AlCFe3 (01-12) [R-3m] by r2SCAN -> γ_surf 2.42 J/m²
Mg3ZnO4 [Pm-3m], (210) surface by r2SCAN -> γ_surf 1.68 J/m²
BNiTa (30-31) [P-62m], no spin by r2SCAN -> γ_surf 3.31 J/m²
rutile NiO2 (210) by r2SCAN -> γ_surf 1.45 J/m²
KLi3S2 [P-3m1], (01-12) surface by r2SCAN -> γ_surf 0.46 J/m²
WP [I41md], (001) surface by r2SCAN -> γ_surf 1.92 J/m²
γ-Ca2SiO4 [Pnma], (011) surface by r2SCAN -> γ_surf 1.22 J/m²
LiAg2Cl3 [P-3m1], (01-12) surface by r2SCAN -> γ_surf 0.19 J/m²
Mn3TiVZr (0001) [P6_3mc], no spin by PBEsol -> γ_surf 2.94 J/m²
N4Si3 (0001) [P-3m1] by r2SCAN -> γ_surf 0.05 J/m²; vs observed: N4Si3 (phase not stated): mean surface energy = 1.8 J/m² (clean powder)
Tl2Cd3Te4 [P-3m1], (02-21) surface by r2SCAN+rVV10 -> γ_surf 0.30 J/m²
BBiMnO4 (100) [Pnma] by r2SCAN+U -> γ_surf 0.65 J/m²
chalcopyrite GeSb2Zn (102) [I-42d] by r2SCAN+D4 -> γ_surf 0.70 J/m²
MgMn2Ti4 (21-37) [R-3m] by r2SCAN -> γ_surf 1.87 J/m²
AuCoMn4 (001) [P4_2/mmc] by r2SCAN -> γ_surf 1.45 J/m²
Rb2AuBi [Cmcm], (310) surface by r2SCAN -> γ_surf 0.23 J/m²
Cu8F32K5Tb (111) [P422] by r2SCAN -> γ_surf 0.27 J/m²
Cu12Fe17O40Ru (100) [C2/m] by r2SCAN -> γ_surf 1.21 J/m²
CuNi3O4 [I4/mmm], (100) surface by r2SCAN -> γ_surf 0.96 J/m²
MgS4Sb2 (103) [Pnma] by r2SCAN+rVV10 -> γ_surf 0.43 J/m²
N5Nb2Ta (100) [Cmc2_1] by r2SCAN -> γ_surf 1.28 J/m²
CrN4Th2 (114) [I4/mmm], no spin by PBEsol -> γ_surf 1.45 J/m²
Mn4Ta3Zr (100) [Im-3m], no spin by r2SCAN -> γ_surf 3.53 J/m²
Cs2Mn3S4 (123) [Ibam] by r2SCAN -> γ_surf 0.40 J/m²
Al2GeS (001) [I-42d] by r2SCAN+rVV10 -> γ_surf 1.10 J/m²
CoSe2 (210) [Pbca] by r2SCAN -> γ_surf 0.60 J/m²
CoCrCuH4Ni (001) [Cm] by r2SCAN -> γ_surf 0.49 J/m²
MgN2O4Zr3 (121) [P1] by r2SCAN -> γ_surf 1.47 J/m²
MnRuTc3V3 (11-20) [R3m] by r2SCAN+rVV10 -> γ_surf 3.27 J/m²
Al10Co3Fe7 (212) [P2/m] by PBEsol -> γ_surf 2.29 J/m²
Zr3Ag2B4 [R-3m], (0001) surface by r2SCAN -> γ_surf 0.79 J/m²
Mg2NNbO5Ti (1-10) [P1] by r2SCAN -> γ_surf 1.42 J/m²